{"compound": "Cs2AgAsI6", "space_group": "Fm-3m", "method": "r2SCAN+rVV10", "field gradient Vzz (Cs) [×10²¹ V/m²]": 0.00, "field gradient Vzz (Ag) [×10²¹ V/m²]": 0.00, "field gradient Vzz (As) [×10²¹ V/m²]": 0.00, "field gradient Vzz (I) [×10²¹ V/m²]": 60.2, "field gradient's asymmetry (I)": 0.00, "quadrupole coupling size (I) [MHz]": 1002}
{"compound": "Li3Mg5GeSb3", "space_group": "No. 160", "system": "121Sb Mössbauer spectrum", "method": "r²SCAN", "mean isomer shift against InSb [mm/s]": 1.90}
{"compound": "Ca2Pd3CuAl4", "space_group": "No. 115", "method": "r²SCAN", "reflectance (450 nm) [%]": 68, "reflectance (550 nm) [%]": 73, "reflectance (633 nm) [%]": 74, "reflectance (650 nm) [%]": 77}
{"compound": "Zr6AuC4", "space_group": "Cmcm", "method": "r²SCAN", "formation energy [eV per atom]": -0.91}
{"compound": "La4AlGe3", "space_group": "No. 25", "method": "r²SCAN", "calculated band gap [eV]": 0.00}
{"compound": "Mn2HfS4", "space_group": "No. 91", "method": "r²SCAN", "formation energy [eV per atom]": -1.39}
{"compound": "Nb2FeIr5", "space_group": "No. 38", "method": "r²SCAN", "log moment slope with log volume": 1.13, "hydrostatic bulk modulus [GPa]": 294}
{"compound": "TmAl3C3", "space_group": "P63/mmc", "method": "r²SCAN", "formation energy [eV per atom]": -0.48}
{"compound": "Bi2AlTe2BrCl4", "space_group": "C2/c", "method": "r2SCAN shifted to the HSE06 gap with spin–orbit coupling", "refractive index at long wavelengths": 2.81, "electronic permittivity": 7.87, "refractive index at 589 nm": 3.20, "birefringence at long wavelengths": 0.608, "birefringence at 589 nm": 0.766, "onset of direct absorption at 1 per μm [eV]": 1.16}
{"compound": "Sc4RuZnGa2", "space_group": "No. 166", "method": "r²SCAN", "bulk modulus [GPa]": 101}
{"compound": "C14H10F6N2", "space_group": "No. 2", "method": "r2SCAN+rVV10", "volume [Å³ per atom]": 10.1}
{"compound": "AuAlS2", "space_group": "No. 49", "method": "r2SCAN+rVV10 shifted to the HSE06 gap", "calculated onset above band gap [eV]": 0.47, "onset of direct absorption at 10 per μm [eV]": 2.86, "direct absorption at 589 nm [per μm]": 0.00, "efficiency of an ideal solar cell 0.5 μm thick by direct absorption [%]": 9.1}
{"compound": "Sr3CaAl8", "space_group": "P3m1", "method": "r²SCAN", "states at the Fermi level [per eV per atom]": 0.48}
{"compound": "CuPdTe4", "space_group": "No. 10", "method": "r2SCAN+rVV10", "width of hyperbolic range [eV]": 0.00, "mean interband ε2 from 800 to 2500 nm": 35}
{"compound": "Tl2Pb2NpO6", "space_group": "C2/m", "method": "r2SCAN+U", "sizes of spin moments (with spin-orbit coupling, Np) [μB]": 0.96, "net spin moment (with spin-orbit coupling) [μB per formula unit]": 0.95}
{"compound": "Nb6CrRh", "space_group": "I4/mmm", "method": "r²SCAN", "interband ε2 (0.5 eV)": 110, "interband ε2 (0.75 eV)": 83, "interband ε2 (1 eV)": 66, "interband ε2 (1.25 eV)": 50, "interband ε2 (1.5 eV)": 42, "interband ε2 (2 eV)": 26}
{"compound": "CeSc2Br6", "space_group": "C2/m", "method": "r2SCAN+rVV10", "electron mass within layers [m_e]": 1.3, "electron density of states mass [m_e]": 2.5, "effective density of conduction states at 300 K [per cm³]": 9.6e+19, "distance to the next conduction band of its spin [eV]": 0.06, "hole mass [m_e]": 10, "hole mass within layers [m_e]": 7.6}
{"compound": "AlN", "space_group": "No. 136", "method": "r²SCAN", "elastic constant (C11) [GPa]": 286, "elastic constant (C12) [GPa]": 147, "elastic constant (C13) [GPa]": 128, "elastic constant (C33) [GPa]": 429, "elastic constant (C44) [GPa]": 111, "elastic constant (C66) [GPa]": 140}
{"compound": "CuFe2O4", "space_group": "No. 91", "method": "r2SCAN+U", "electrons per atom (filled shells, Cu 3d)": 9.2, "band centre from the valence band top (filled shells, Cu 3d) [eV]": -3.56, "electrons per atom (filled shells, Fe 3d)": 5.7, "band centre from the valence band top (filled shells, Fe 3d) [eV]": -5.82, "electrons per atom (filled shells, O 2p)": 5.2, "band centre from the valence band top (filled shells, O 2p) [eV]": -3.39}
{"compound": "Ti2VSe4", "space_group": "No. 12", "method": "HSE", "calculated least direct gap [eV]": 1.15}
{"compound": "CaTi2O4", "space_group": "Cmcm", "method": "r2SCAN+U", "field gradient Vzz (Ca) [×10²¹ V/m²]": 2.16, "field gradient's asymmetry (Ca)": 0.46, "quadrupole coupling size (Ca) [MHz]": 2.13, "highest NQR line (Ca) [MHz]": 0.448, "field gradient Vzz (Ti) [×10²¹ V/m²]": 1.26, "field gradient's asymmetry (Ti)": 0.05}
{"compound": "SrYIrO6", "space_group": "No. 163", "method": "r²SCAN", "calculated band gap with spin-orbit coupling [eV]": 0.00}
{"compound": "Ti2TaNb5", "space_group": "No. 139", "method": "r²SCAN", "states at the Fermi level [per eV per atom]": 1.33}
{"compound": "Y5Mg4Ru4", "space_group": "I4/m", "method": "r²SCAN", "mean Bader basin volume (Y) [Å³]": 17.3, "mean Bader basin volume (Mg) [Å³]": 8.0, "mean Bader basin volume (Ru) [Å³]": 39.7}